Calculated properties

With PBEsol, we obtain for diffusion of Cl atoms along the Σ5 (210) symmetric tilt grain boundary ([001] tilt axis) in bcc Mo (remark: the same calculation in r2SCAN missed its lab check; may depend on the cell's width) a segregation energy referenced to the solute's lowest-energy site in bulk Mo (negative values favor segregation) of -2.37 eV.